When an O atom (bonded to 2 Ga and 1 Zn; 3.91 Å from the defect) at interstitial H (charge -1; as H on metal; nearest metals In at 1.9 Å, In at 2.0 Å, Zn at 3.3 Å, Zn at 3.3 Å and Ga at 3.3 Å) in amorphous-phase InGaZnO₄ is calculated with DFT (r2SCAN) (remark: not checked against measurements; a learned potential made the glass; usually not the lowest form at this charge; without the cell's charged background, about 0.2 eV higher per unit of positive charge; with the core hole its sign may differ), the initial-state O 1s core-level binding energy shift relative to the O average in the defect-free film is 0.46 eV and the initial-state contribution to the O 1s binding energy shift, referenced to the same atom with no defect present is -0.05 eV.